Task: estimate the LDA result for TaMoN2I2 (P-6m2) (remark: doubtful: it includes the strain energy of another functional's geometry).
Answer: enthalpy of formation -0.15 eV per atom

Task: estimate the PBEsol result for WSeO6 (P2_1).
Answer: enthalpy of formation -1.18 eV per atom

Q: What does SevenNet-l3i5 (machine-learned potential) give for In4As3N (P-43m)?
A: The enthalpy of formation is -0.04 eV per atom.

Q: What does PET-MAD-S 1.6 (machine-learned potential) give for ordered Ag3Ga0.5Al0.5F6 (R-3m)?
A: The enthalpy of formation is -2.00 eV per atom.

Q: What does PBEsol give for ordered Sn0.5Ge0.25Si0.25O2 (Cmmm)?
A: The enthalpy of formation is -1.95 eV per atom.

Task: estimate the RPBE result for AlPb2TaO6 (Pmm2) (remark: doubtful: it includes the strain energy of another functional's geometry).
Answer: enthalpy of formation -1.98 eV per atom

Task: estimate the LDA result for Ta4GeC3 (P-43m).
Answer: enthalpy of formation 0.18 eV per atom

Task: estimate the PBE+D3(BJ) result for MoPtS4 (P-6m2).
Answer: enthalpy of formation -0.39 eV per atom

Q: What does vdW-DF-cx give for RuNi3SiGe3 (Pm) (remark: doubtful: it includes the strain energy of another functional's geometry)?
A: The enthalpy of formation is -0.33 eV per atom.

Q: What does PW91 give for AuCu3-type YIn3 (Pm-3m)?
A: The enthalpy of formation is -0.43 eV per atom.

Task: estimate the r2SCAN result for Ba3PBi (P-6m2).
Answer: enthalpy of formation -0.97 eV per atom

Q: What does PBE give for Ba3Cr2O8 (R-3m)?
A: The enthalpy of formation is -2.49 eV per atom.

Task: estimate the PET-OMat-S (machine-learned potential) result for TaHf2S4Se2 (P-3m1) (remark: doubtful: it includes the strain energy of another functional's geometry).
Answer: enthalpy of formation -1.26 eV per atom

Task: estimate the rev-vdW-DF2 result for Ti12Pb2TlSn (P-6m2) (remark: doubtful: it includes the strain energy of another functional's geometry).
Answer: enthalpy of formation -0.13 eV per atom

Q: What does PBEsol give for TaW3Si8 (Pmmm)?
A: The enthalpy of formation is -0.47 eV per atom.

Task: estimate the r2SCAN result for SiC (P63/mmc) (remark: doubtful: it includes the strain energy of another functional's geometry).
Answer: enthalpy of formation 0.50 eV per atom
As measured, SiC (phase not stated) has a formation enthalpy of -65.3 kJ/mol (298 K, marked uncertain).